Task: estimate the r2SCAN+D3(BJ) result for Al1 In1 S2 (space group Ima2, No. 46).
Answer: static permittivity 23